r2SCAN+rVV10 gives PrAuSb2 in P4/nmm an electron occupation of the 5d subshell per praseodymium atom of 2.4, a band center ε_5d − EF of occupied Pr states of -2.65 eV, an electron occupation of the 5d subshell per gold atom of 9.7, a band center ε_5d − EF of occupied Au states of -4.78 eV, an electron occupation of the 5s subshell per antimony atom of 1.6 and a band center ε_5s − EF of occupied Sb states of -9.44 eV. r2SCAN predicts that 2H-AgNiO2 in P63/mmc has a Curie point of 281 K, a MFA critical temperature Tc of 340 K, a ΘCW of 340 K and a magnon energy bandwidth of 288 meV. r2SCAN gives Pd6Ca2Sb3 in P-62m a wavelength of the dip in reflectivity of 670 nm and a dip reflectance of 52 %. r2SCAN gives ZnPt4Y in F-43m an average Bader charge of Y of 1.87 e, an average Bader charge of Pt of -0.58 e and an average Bader charge of Zn of 0.46 e. r2SCAN+U predicts that GaTiV2O6 in R3 has a minimum gallium–oxygen bond distance d_min of 1.90 Å, a minimum titanium–oxygen bond distance d_min of 1.91 Å and a minimum vanadium–oxygen bond distance d_min of 2.01 Å. r2SCAN gives Bi2Ni4Zr3Sb2 in I-42m an electron DOS effective mass of 0.84 m₀, an effective density of states in the conduction band at 300 K of 1.9e+19 per cm³, a gap to the next-higher conduction band of 0.02 eV, a mh* of 0.62 m₀, a m*_DOS,h of 1.8 m₀ and a valence-band effective DOS at 300 K of 6.2e+19 per cm³. r2SCAN predicts that Rh4ZrHfMg2 in P4/mmm has a N(EF) of 0.22 per eV per atom. r2SCAN gives Ti3AlC2 (titanium aluminum carbide 312) in P63/mmc a reflectivity at 450 nm of 49 %, a reflectivity at 550 nm of 45 %, a reflectivity at 633 nm of 47 % and a reflectivity at 650 nm of 47 %. r2SCAN predicts that SrRh2Cu in R3m has a fractional change in magnetic moment per fractional change in volume of 2.01 and a modulus of hydrostatic compression of 74.0 GPa. r2SCAN predicts that W14TaTi in Cmmm has an electron occupation of the 3d subshell per titanium atom of 2.9, a band center ε_3d − EF of occupied Ti states of -1.76 eV, an electron occupation of the 5d subshell per tantalum atom of 4.0, a band center ε_5d − EF of occupied Ta states of -2.56 eV, an electron occupation of the 5d subshell per tungsten atom of 4.9 and a band center ε_5d − EF of occupied W states of -2.89 eV. r2SCAN+rVV10 predicts that K3CeAc2Se6 in C2/m has a Ce-site μ_spin magnitude (incl. SOC) of 1.01 μB and a total ms (with SOC) of 0.99 μB per formula unit. r2SCAN predicts that PuY2LaO8 in Cmmm has a ΔEf of -3.3 eV/atom. r2SCAN predicts that CaIr4B4 in P42/n has an EFG tensor eigenvalue Vzz for Ca of 2.42 ×10²¹ V/m², a η of the EFG at Ca of 0.00, an abs(CQ) for Ca of 2.39 MHz, a position of the highest-frequency peak in the calcium NQR spectrum of 0.512 MHz, an EFG tensor eigenvalue Vzz for B of 1.53 ×10²¹ V/m² and a η of the EFG at B of 0.61. r2SCAN gives Pt3BaGeSi in Cmcm a minimum platinum–silicon bond distance d_min of 2.31 Å, a minimum platinum–germanium bond distance d_min of 2.44 Å and a minimum barium–platinum bond distance d_min of 3.03 Å. r2SCAN+rVV10 predicts that AlCu2Br6 in Ibam has a calculated Eg (insulating spin channel) of 3.56 eV. r2SCAN predicts that PdY2Ca in Cmcm has an electron occupation of the 4d subshell per yttrium atom of 2.1, a band center ε_4d − EF of occupied Y states of -1.35 eV, an electron occupation of the 4d subshell per palladium atom of 9.3 and a band center ε_4d − EF of occupied Pd states of -3.48 eV.